DFT results

- InRuNi2C (space group P4/mmm): HSE06 formation energy per atom -0.11 eV atom⁻¹
- NaLiCa$_{2}$Cl$_{6}$ (space group R3): r²SCAN formation energy per atom -2.45 eV atom⁻¹